{"formula": "vacuum-separated Hf₀.₅Zr₀.₅O₂ (1̄11) slab containing 6 cation layers and constructed from the monoclinic structure (space group P21/c)", "case": "Hf and Zr in alternate planes, 2×1 cell, bare, doped with 1 Si for Hf per 88 Å² cell, dopants in the second cation layer", "xc": "r2SCAN+rVV10", "remark": "not checked against measurements", "average bond-vector distortion on doping, cation layer 1 counted from the dopant side [Å]": 0.11, "average bond-vector distortion on doping, cation layer 2 counted from the dopant side [Å]": 0.23, "average bond-vector distortion on doping, cation layer 3 counted from the dopant side [Å]": 0.10, "average bond-vector distortion on doping, cation layer 4 counted from the dopant side [Å]": 0.03, "average bond-vector distortion on doping, cation layer 5 counted from the dopant side [Å]": 0.01, "average bond-vector distortion on doping, cation layer 6 counted from the dopant side [Å]": 0.00}
{"formula": "a free-standing (101) film of 6 cation layers cut from tetragonal (P42/nmc) HfO2", "case": "indexed on a 3.6 × 3.6 × 5.2 Å cell, with 2 H2O taken up on each face, doped with 2 La for Hf and 1 O vacancy per 45 Å² cell, dopants in the second cation layer at the face with the lower vacuum level before doping", "xc": "r2SCAN+rVV10", "remark": "not checked against measurements; sensitive to the arrangement of H", "dopant-induced mean bond-vector change of cation layer 1 (layers counted from the face with the higher vacuum level prior to doping) [Å]": 0.04, "dopant-induced mean bond-vector change of cation layer 2 (layers counted from the face with the higher vacuum level prior to doping) [Å]": 0.10, "dopant-induced mean bond-vector change of cation layer 3 (layers counted from the face with the higher vacuum level prior to doping) [Å]": 0.24, "dopant-induced mean bond-vector change of cation layer 4 (layers counted from the face with the higher vacuum level prior to doping) [Å]": 0.43, "dopant-induced mean bond-vector change of cation layer 5 (layers counted from the face with the higher vacuum level prior to doping) [Å]": 0.65, "dopant-induced mean bond-vector change of cation layer 6 (layers counted from the face with the higher vacuum level prior to doping) [Å]": 0.72}
{"formula": "isolated slab with 6 metal-atom layers built from bulk ferroelectric Pca21 ZrO₂ in the (010) orientation", "case": "polar axis along c, 2×1 supercell, clean surfaces, 2 La substituting for Zr in the outermost cation layer, 1 O vacancy, both per 54 Å² supercell", "xc": "r2SCAN+rVV10", "remark": "not checked against measurements; includes a lasting rearrangement of the host", "average bond-vector distortion on doping, cation layer 1 counted from the dopant side [Å]": 1.03, "average bond-vector distortion on doping, cation layer 2 counted from the dopant side [Å]": 0.51, "average bond-vector distortion on doping, cation layer 3 counted from the dopant side [Å]": 0.18, "average bond-vector distortion on doping, cation layer 4 counted from the dopant side [Å]": 0.04, "average bond-vector distortion on doping, cation layer 5 counted from the dopant side [Å]": 0.02, "average bond-vector distortion on doping, cation layer 6 counted from the dopant side [Å]": 0.01}
{"formula": "a free-standing (101) film of 6 cation layers cut from anatase (I41/amd) TiO2", "case": "2×1 cell, bare, doped with 1 Ce for Ti per 39 Å² cell, dopants in the outermost cation layer", "xc": "r2SCAN+rVV10", "remark": "not checked against measurements", "average bond-vector distortion on doping, cation layer 1 counted from the dopant side [Å]": 0.27, "average bond-vector distortion on doping, cation layer 2 counted from the dopant side [Å]": 0.06, "average bond-vector distortion on doping, cation layer 3 counted from the dopant side [Å]": 0.02, "average bond-vector distortion on doping, cation layer 4 counted from the dopant side [Å]": 0.01, "average bond-vector distortion on doping, cation layer 5 counted from the dopant side [Å]": 0.01, "average bond-vector distortion on doping, cation layer 6 counted from the dopant side [Å]": 0.00}
{"formula": "free-standing β-Ga₂O₃ (100) slab (C2/m phase) with 6 cation layers", "case": "1 Sc on Ga sites per 35 Å² surface cell, in the first cation layer, 2×1 supercell, bare, hkl referred to 12.2 × 3.0 × 5.8 Å", "xc": "r2SCAN+rVV10", "remark": "not checked against measurements", "average bond-vector distortion on doping, cation layer 1 counted from the dopant side [Å]": 0.08, "average bond-vector distortion on doping, cation layer 2 counted from the dopant side [Å]": 0.02, "average bond-vector distortion on doping, cation layer 3 counted from the dopant side [Å]": 0.01, "average bond-vector distortion on doping, cation layer 4 counted from the dopant side [Å]": 0.00, "average bond-vector distortion on doping, cation layer 5 counted from the dopant side [Å]": 0.00, "average bond-vector distortion on doping, cation layer 6 counted from the dopant side [Å]": 0.00}
{"formula": "vacuum-separated HfO₂ (001) slab containing 6 cation layers and constructed from the monoclinic structure (space group P21/c)", "case": "(2×1) surface supercell, unpassivated, 2 Dy_Hf + 1 V_O per 53 Å², dopants in the top cation layer", "xc": "r2SCAN+rVV10", "remark": "not checked against measurements", "average bond-vector distortion on doping, cation layer 1 counted from the dopant side [Å]": 0.68, "average bond-vector distortion on doping, cation layer 2 counted from the dopant side [Å]": 0.17, "average bond-vector distortion on doping, cation layer 3 counted from the dopant side [Å]": 0.07, "average bond-vector distortion on doping, cation layer 4 counted from the dopant side [Å]": 0.03, "average bond-vector distortion on doping, cation layer 5 counted from the dopant side [Å]": 0.02, "average bond-vector distortion on doping, cation layer 6 counted from the dopant side [Å]": 0.01}